Computed values

orthorhombic nickel orthoborate (Ni3(BO3)2) (space group Pnnm, #58) was studied in r2SCAN, where its bulk modulus equals 170 GPa.

Within r2SCAN, rhombohedral scandium zirconium tantalum carbide (ScZr3TaC5) (space group R3m, #160) is found to have a calculated band gap of 0.00 eV.

Within r2SCAN+rVV10, the (10-2) surface of realgar (As4S4) (space group P21/c) is found to have a surface energy of 0.21 J/m².

Within r2SCAN+rVV10, BaIn2Se4 (space group P4/nbm) is found to have a volume of 31.0 Å³ per atom.

hexagonal yttrium iron nickel boride (Y2Fe5Ni3B2) (space group P6mm, #183) was studied in r2SCAN, where its shear modulus equals 86 GPa and its Young's modulus equals 218 GPa.

Within HSE06, tetragonal strontium calcium titanium oxide (SrCa2Ti2O7) (space group I4/mmm, #139) is found to have a net magnetic moment of 0.00 μB per atom.

Within r2SCAN+rVV10, Zr3InS (space group Cmcm) is found to have a net magnetic moment of 0.00 μB per atom.

Within scattering in proportion to the density of states in r2SCAN with spin-orbit coupling, trigonal strontium cadmium antimonide (SrCd2Sb2) (space group P-3m1, #164) (temperature: 300, doping: 20) is found to have a Seebeck coefficient with 10²⁰ electrons per cm³ at 300 K, with scattering in proportion to the density of states of -29 μV/K and a Seebeck coefficient with 10²⁰ holes per cm³ at 300 K, with scattering in proportion to the density of states of 48 μV/K.

(NO2)8Pt(AsF6)7F6 (space group P-1) was studied in r2SCAN+rVV10, where its shear modulus equals 12 GPa and its Young's modulus equals 30 GPa.

triclinic potassium tin telluride (K2SnTe3) (space group P-1, #2) was studied in r2SCAN+rVV10, where its shear modulus equals 6 GPa and its Young's modulus equals 16 GPa.

A (110)-oriented surface of eta-Nb3Ni2Si was studied in r2SCAN (remark: on the Ni side of (110), O next to Nb, H to Nb and Ni), where its energy of H2O's fragments side by side in r2SCAN equals -3.30 eV.

A (10-12)-oriented surface of hexagonal Pt-Cd-In compound PtCd2In (space group P63/mmc, #194) was studied in RPBE, where its work function equals 3.94 eV.

trigonal B4C16N16VZn (space group P-3m1, #164) was studied in r2SCAN+rVV10, where its largest atomic moment equals 1.89 μB, its magnetisation equals 0.00 T and its lead of parallel spins over the best other order equals -7 meV per magnetic atom.

Within r2SCAN, Y3O4Cl (space group Cmcm) is found to have a shear modulus of 32 GPa and a Young's modulus of 87 GPa.

β-gallium(II) sulfide was studied in DD-RSH-CAM with spin-orbit coupling, where its calculated excess of the least direct gap over the band gap by DD-RSH-CAM equals 0.41 eV.

A (11-21)-oriented surface of α-quartz-type beryllium fluoride was studied in r2SCAN+rVV10, where its surface energy equals 1.00 J/m².

A dilute Mg solute in Hf2NbC2 (space group C2/c) was studied in r2SCAN, where its heat of solution of Mg on C's site equals 5.60 eV, its heat of solution of Mg on C's site at saturation equals 5.60 eV and its change of volume by one atom of Mg on C's site equals 11.9 Å³.

Within the study of a defect in HSE06 (with r2SCAN's lattice and size correction), Ru incorporated on the Ga sublattice in monoclinic gallium aluminum nitride (Ga3AlN4) (space group Pm, #6) is found to have a defect's donor level by HSE06, below the conduction-band bottom of 1.44 eV, a defect's acceptor level by HSE06, above the valence-band top of 3.15 eV and a defect's deepest level by HSE06, from the nearer band edge of 1.44 eV.

orthorhombic potassium tin tribromide (KSnBr3) (space group Pnma, #62) was studied in r2SCAN+rVV10, where its density equals 4.14 g/cm³, its energy above competing phases equals 4 meV/atom and its cohesive energy equals 3.07 eV/atom.

rhombohedral cesium hexafluorobismuthate (CsBiF6) (space group R-3, #148) was studied in r2SCAN, where its density equals 5.04 g/cm³, its energy above competing phases equals -128 meV/atom and its cohesive energy equals 3.44 eV/atom.

orthorhombic Gd4O4Se3 (space group Amm2, #38) was studied in r2SCAN, where its largest atomic moment equals 6.86 μB, its magnetisation equals 0.00 T and its lead of parallel spins over the best other order equals -6 meV per magnetic atom.

Within HSE06, monoclinic barium thiocyanate (Ba(SCN)2) (space group C2/c, #15) is found to have a calculated least direct gap of 5.10 eV.

Within r2SCAN, Al4GeC4 (space group P63mc) is found to have a volume of 11.6 Å³ per atom.

Within r2SCAN, tetragonal tantalum gallium germanide (Ta5Ga2Ge) (space group I4/mcm, #140) is found to have a density of 14.00 g/cm³, an energy above competing phases of 43 meV/atom, a cohesive energy of 6.51 eV/atom and a states at Fermi level of 0.56 per eV per atom.